Computed values

formula, case, functional, result
"intermediate in the aqueous cleavage of the Si-C bond of Si(OH)3-C6H5 (a cluster model of a low-k film, as made or after a plasma) by acid hydrolysis with H3O⁺", "3 further explicit waters, etchant at 1 mol/L, direct path with no adduct; at this point: with the bond whole", ωB97M-V/SMD//B3LYP-D4, Wiberg bond index of the Si–C bond to the leaving group 0.31; IAO charge on the central Si atom 1.92 e; leaving-carbon IAO charge -0.39 e
first transition state in the aqueous cleavage of the Si-C bond of SiF3-CH2SiH3 (a cluster model of SiC or SiCO) by HF with H3O⁺, "3 further explicit waters, etchant at 1 mol/L, its parts already together, associative path; at this point: Si-F forms and H transfer", ωB97M-V/SMD//B3LYP-D4, Wiberg bond index of the Si–C bond to the leaving group 0.81; IAO charge on the central Si atom 1.98 e; leaving-carbon IAO charge -1.14 e; Wiberg bond index of the forming Si–F bond 0.19
"second transition state in the aqueous cleavage of the Si-C bond of Si(OH)3-CH2F (a cluster model of a low-k film, as made or after a plasma) by acid hydrolysis with H3O⁺", "3 further explicit waters, etchant at 1 mol/L, associative path; at this point: Si-C breaks and 2 H transfers", ωB97M-V/SMD//B3LYP-D4, Wiberg bond index of the Si–C bond to the leaving group 0.37; IAO charge on the central Si atom 1.85 e; leaving-carbon IAO charge -0.39 e
intermediate in the aqueous oxidation of the Si-C bond of Si(OSiH3)(OH)2-CH3 (a cluster model of a low-k organosilicate) by HO2⁻, "3 further explicit waters, etchant at 1 mol/L, multistep oxidation; at this point: adduct", ωB97M-V/SMD//B3LYP-D4, Wiberg bond index of the Si–C bond to the leaving group 0.76; IAO charge on the central Si atom 1.76 e; leaving-carbon IAO charge -0.92 e
"intermediate in the aqueous cleavage of the Si-C bond of Si(OH)-CH2 at a corner of the cage Si4(CH2)6, whose other corners bear H (a cluster model of SiC) by OH⁻", "3 further explicit waters, etchant at 1 mol/L, associative path; at this point: adduct", ωB97M-V/SMD//B3LYP-D4, Wiberg bond index of the Si–C bond to the leaving group 0.77; IAO charge on the central Si atom 1.53 e; leaving-carbon IAO charge -1.08 e
"first transition state in the aqueous cleavage of the Si-C bond of SiF3-CH2OH (a cluster model of a low-k film, as made or after a plasma) by HF", "3 further explicit waters, etchant at 1 mol/L, associative path; at this point: Si-F forms and 2 H transfers", ωB97M-V/SMD//B3LYP-D4, Wiberg bond index of the Si–C bond to the leaving group 0.81; IAO charge on the central Si atom 1.97 e; leaving-carbon IAO charge -0.48 e; Wiberg bond index of the forming Si–F bond 0.12
second intermediate in the aqueous cleavage of the Si-C bond of Si(OH)F2-CH2SiH3 (a cluster model of SiC or SiCO) by two HF, "3 further explicit waters, etchant at 1 mol/L, its parts already together, associative path; at this point: adduct", ωB97M-V/SMD//B3LYP-D4, Wiberg bond index of the Si–C bond to the leaving group 0.71; IAO charge on the central Si atom 1.89 e; leaving-carbon IAO charge -1.12 e